Simulation summary

With r2SCAN, we obtain for BaGa7 (C2/m) an absorption of a small sphere in water (400 to 700 nm) of 9.3 μm²/μm³ and an absorption of a small sphere in water (700 to 1350 nm) of 2.6 μm²/μm³.
With r2SCAN, we obtain for Ba2CuZnO4 (P4/mmm) a hole mass (in the ab plane) of 0.34 m_e.
With r2SCAN, we obtain for Ag3Cr2O8 (Cmce) a states at the Fermi level per eV per atom of its element (Ag 4d) of 0.58, a states at the Fermi level per eV per atom of its element (Cr 3d) of 0.082 and a states at the Fermi level per eV per atom of its element (O 2p) of 0.21.
Calculations on KNa3Al4Si4O16 (P63) with r²SCAN + SOC yield a valence spin splitting of 0.00 meV and a conduction spin splitting of 0.00 meV.
Calculations on Y2MnIr3 (R-3m) with r2SCAN yield an absorption of a small sphere in water (400 to 700 nm) of 14 μm²/μm³ and an absorption of a small sphere in water (700 to 1350 nm) of 4.3 μm²/μm³.
Calculations on Cs2Zn5(HPO4)6·4H2O (P-1) with r²SCAN+rVV10 yield an energy above hull of 4 meV/atom, a cohesive energy of 4.45 eV/atom and a density of 3.16 g/cm³.
Calculations on ScAgZn11 (C2/m) with r2SCAN yield a wavelength (dip in reflectance) of 560 nm and a reflectance (dip in reflectance) of 60 %.
With r2SCAN, we obtain for Na2TlBO3 (Pmmn) an energy above hull of 15 meV/atom, a cohesive energy of 4.61 eV/atom, a density of 5.42 g/cm³ and a formation energy with spin-orbit coupling of -1.884 eV/atom.
With r2SCAN, we obtain for Zr6RhSn (Pm-3) a density of 7.58 g/cm³.
With r²SCAN+rVV10, we obtain for Y6SnSb2 (P-62m) a states at the Fermi level per eV per atom of its element (Y 4d) of 0.89, a states at the Fermi level per eV per atom of its element (Sn 5s) of 0.023, a states at the Fermi level per eV per atom of its element (Sn 5p) of 0.13, a states at the Fermi level per eV per atom of its element (Sb 5s) of 0.006 and a states at the Fermi level per eV per atom of its element (Sb 5p) of 0.071.
With r2SCAN, we obtain for LaCu2Sn2 (P4/nmm) a resistivity times mean free path along worst axis of 26.8 ×10⁻¹⁶ Ω m².
With r2SCAN, we obtain for ZrPd3Zn2 (P-3m1) a wavelength (dip in reflectance) of 440 nm and a reflectance (dip in reflectance) of 40 %.